First-principles data

Calculations on the (11-20) facet of rhombohedral ordered GaP<sub>0.2</sub>As<sub>0.8</sub> (R3m) (4.0-Å-thick slab) with PBE yield a specific surface energy of 0.45 J m⁻².